Simulation summary

According to r2SCAN+SOC, a neutral C interstitial in MgLaPt (space group P31m) (27-atom cell) has an electronic density of states near the Fermi level (within about 0.4 eV) of 0.629 states/eV per atom.
According to hybrid DFT (HSE06), substitutional Cd on the Sn site (CdSn) in SnPdPt6 (space group P4/mmm, #123) (1/4 substitution) has an electronic density of states near the Fermi level (within about 0.4 eV) of 0.734 states/eV per atom.